rock-salt lead monoselenide [Fm-3m]; GGA-PBEsol; calculated band gap 0.17 eV [experiment: band gap = 0.28 eV (direct)]
orthorhombic MoHfGe [Pnma], +4.5% biaxial strain in the (100) plane; AM05; density of states within about 0.4 eV of the Fermi level 0.531 states/eV per atom